Calculated properties

rearranged form of bare C54-TiSi2(001), after adsorbing 30.6 F per nm², removal of one surface atom as TiF3(g), in-plane supercell area: 1.57 nm2 by r2SCAN+rVV10 (remark: not checked against measurements; a rebuilt layer, which a real surface needn't reach; an upper bound; r2SCAN+rVV10's magnetism here may be an artefact) -> energy of removal at the most favourable site found, using surface ligands where any are needed 2.08 eV
Ge(100)-(2×1):H (one H on each dimer atom) with 6.3 H per nm² replaced by F, removal of one surface atom as GeF(g), in-plane supercell area: 1.28 nm2 by rev-vdW-DF2//r2SCAN+rVV10 (remark: not checked against measurements; an upper bound) -> energy of removal at the most favourable site found, using surface ligands where any are needed 3.49 eV